Calculated properties

formula	space group	case	theory	remark	result
Cr2NiB2 (chromium nickel boride)	Immm	-	HISS	-	calculated Eg 0.00 eV
4H-tin disulfide	P63mc	Cd_Sn defect, 1 in 18	rVV10	-	M_tot per cell 2 μB; maximum site-projected spin moment 0.188 μB
Sr2Bi2O2Se3	C2/m	(010) surface, 8.1 Å film	GGA-PBEsol	-	surface energy γ 0.58 J/m²
intermetallic NbZnGa (0 0 1) surface	P4/nmm	13.6 Å film	PET-OMat-S (machine-learned potential)	-	surface energy γ 1.63 J/m²
Pb2SnSTe2	P-3m1	Se_S defect, 1 in 4	PET-MAD-S 1.6 (machine-learned potential)	-	substitution energy -0.01 eV
WSi (tungsten silicide)	P4/nmm	(0 0 1) facet, 11.2 Å film	LDA	-	work function 4.51 eV
Hf3Nb3TiC7	Cm	neutral C interstitial, 42-atom cell	r2SCAN-L	-	DOS within ~0.4 eV of EF 0.260 states/eV per atom
HfZr3S6Se2	P2/m	-	MACE-MPA-0+D3(BJ) (machine-learned potential)	-	Hill-averaged shear modulus GH 23.97 GPa; Young's modulus (Voigt–Reuss–Hill average) 59.23 GPa; polycrystalline Poisson's ratio ν (Hill average) 0.235
intermetallic UNi4Sn	F-43m	Ni_Sn^{0} defect, 24-atom cell	r²SCAN	doubtful	M_tot per cell 7.334 μB
CoAg2Cu3	P-3m1	(10-10) surface, 4.6 Å film	GGA-PBEsol	-	work function 4.63 eV
monoclinic Y2O3	C2/m	Ge substituting for O (site 3 of 5), 1 in 27	Hartree-Fock	-	M_tot per cell 2 μB; maximum site-projected spin moment 0.879 μB
MgAg2GeS4	I-4	(100) surface, 14.1 Å film	HISS	-	electron affinity 4.44 eV